First-principles data

Task: estimate the r²SCAN+rVV10 result for the (101) surface of Ba4P2O in I4/mmm (ending in half a plane of BaO over Ba).
Answer: isotropic part of the surface stress tensor (positive for tension) 0.5 N/m